First-principles data

| compound | space group | case | theory | atomic volume [Å^3/atom] |
|---|---|---|---|---|
| cubic antiperovskite Mg3NSb | - | under an applied pressure of 5 GPa | MACE-MPA-0+D3(BJ) (machine-learned potential) | 15 |
| In3SbSe2 | Immm | at 0.5 GPa | DFT-HSE06 | 26 |